Calculated properties

rhombohedral TaW₄ (R-3m), (11-20) plane strained biaxially by -1% by PET-OMAD-S (machine-learned potential) → energy relative to the unstrained cell 4.322 meV/atom, mean in-plane stress, positive in tension -4.392 GPa
Mg2GeO4 (Fd-3m), +3.6% uniaxial strain along [001] by DFT-PBEsol → energy relative to the unstrained cell 8.051 meV/atom, uniaxial stress, positive in tension 7.354 GPa
tetragonal InAl₂PAs₂ (I-4m2), -1% [110] uniaxial strain by DFT (LDA) → energy relative to the unstrained cell 0.520 meV/atom, uniaxial stress, positive in tension -0.681 GPa
Al2Se2Te (I41md), -3% uniaxial strain along [100] by DFT-PBEsol → energy relative to the unstrained cell 4.241 meV/atom, uniaxial stress, positive in tension -1.650 GPa
tetragonal InO (I4/mmm), ε_biax = +2% in the (001) plane, all other strains zero by DFT-PBEsol → energy relative to the unstrained cell 8.967 meV/atom, mean in-plane stress, positive in tension 3.950 GPa
rhombohedral ordered Mg₀.₅Zn₀.₅Se (R-3m), (10-10) plane strained biaxially by -1.2% by SevenNet-l3i5 (machine-learned potential) → energy relative to the unstrained cell -0.142 meV/atom, mean in-plane stress, positive in tension -0.568 GPa
trigonal HfTiVN₃ (P3m1), (0001) plane strained biaxially by +0.8% by PET-OMat-S (machine-learned potential) → energy relative to the unstrained cell 1.527 meV/atom, mean in-plane stress, positive in tension 3.065 GPa
Cu2AlBSe4 (I-4), +1.5% uniaxial strain along [001] by PET-MAD-S 1.6 (machine-learned potential) → energy relative to the unstrained cell 0.845 meV/atom, uniaxial stress, positive in tension 0.952 GPa
orthorhombic GaCl (Cmcm), +1.6% [001] uniaxial strain, lateral dimensions fixed by PET-OMat-S+D3(BJ) (machine-learned potential) (remark: doubtful: it relaxed to a cell whose proportions differ from the given one's by over 8%) → energy relative to the unstrained cell 1.417 meV/atom, uniaxial stress, positive in tension 1.073 GPa
γ-TeO₂, -3.6% [100] uniaxial strain, lateral dimensions fixed by DFT-PBEsol → energy relative to the unstrained cell 3.193 meV/atom, uniaxial stress, positive in tension -1.900 GPa
InGaSSe (R3m), -1% biaxial strain in the (0001) plane by r2SCAN+D3(BJ) → energy relative to the unstrained cell 1.858 meV/atom, mean in-plane stress, positive in tension -1.140 GPa
orthorhombic ordered Ge₀.₁₂₅Si₀.₈₇₅ (Pmm2), +3% [001] uniaxial strain by MACE-MPA-0 (machine-learned potential) → energy relative to the unstrained cell 5.057 meV/atom, uniaxial stress, positive in tension 2.721 GPa
monoclinic PbSn₅Se₆ (C2/m), +1.2% shear, axes [001] and [010] by PET-OMat-S (machine-learned potential) → energy relative to the unstrained cell 0.304 meV/atom, shear stress 0.292 GPa
Hf3TiO8 (C2/m), -1.6% biaxial strain in the (001) plane by DFT-PBEsol → energy relative to the unstrained cell 5.871 meV/atom, mean in-plane stress, positive in tension -4.921 GPa
monoclinic ordered CsK₁.₅Na₀.₅H₂F (C2), (001) plane strained biaxially by +1.5% by r2SCAN+SOC → energy relative to the unstrained cell 0.964 meV/atom, mean in-plane stress, positive in tension 0.432 GPa
monoclinic BaAg₂SiS₂Te₂ (C2), ε_biax = +2.4% in the (001) plane, all other strains zero by DFT-r2SCAN → energy relative to the unstrained cell 6.328 meV/atom, mean in-plane stress, positive in tension 1.467 GPa
rhombohedral ordered GeSe₀.₅Te₀.₅ (R3m), +3% [1-100] uniaxial strain by r2SCAN+rVV10 → energy relative to the unstrained cell 4.107 meV/atom, uniaxial stress, positive in tension 1.610 GPa
tetragonal ordered Mg₀.₅Zn₀.₅SnAs₂ (I-4), (100) plane strained biaxially by -1% by DFT-r2SCAN → energy relative to the unstrained cell 1.334 meV/atom, mean in-plane stress, positive in tension -0.817 GPa
BaMg2O3 (Immm), +0.8% biaxial strain in the (100) plane by SG4 → energy relative to the unstrained cell 0.821 meV/atom, mean in-plane stress, positive in tension 1.434 GPa
Na2CdSnS4 (I-4), +1.12% shear strain between [110] and [001] by OFR2 (remark: doubtful: the cell may not be fully relaxed) → energy relative to the unstrained cell 0.039 meV/atom
hexagonal diamond Si, ε_biax = +3% in the (10-10) plane, all other strains zero by modified Tersoff (force field) → energy relative to the unstrained cell 25.99 meV/atom, mean in-plane stress, positive in tension 6.455 GPa
tetragonal BaAu₂Sn₂ (I4/mmm), +1.5% shear, axes [110] and [001] by MACE-MPA-0 (machine-learned potential) → energy relative to the unstrained cell 0.432 meV/atom, shear stress 0.337 GPa
trigonal HfPtS₄ (P-3m1), (0001) plane strained biaxially by +2% by SevenNet-0+D3(BJ) (machine-learned potential) → energy relative to the unstrained cell 7.169 meV/atom, mean in-plane stress, positive in tension 2.928 GPa
1T-HfSe₂, (0001) plane strained biaxially by -1.2% by rVV10 → energy relative to the unstrained cell 3.109 meV/atom, mean in-plane stress, positive in tension -1.642 GPa